With DD-RSH-CAM, we obtain for a Li-for-Ca substitution in orthorhombic perovskite calcium zirconium sulfide a transition level above valence band (+1/-1) of 0.70 eV and a transition level below conduction band (+1/-1) of 1.52 eV.